rev-vdW-DF2 run on OH adsorbed on the Mo(110) surface with 2.3 preadsorbed Cp ligands per nm², lateral cell area: 1.75 nm² finished: shortest adsorbate-to-substrate O–Mo bond distance = 2.15 Å, intramolecular O–H bond length of the adsorbed species = 0.97 Å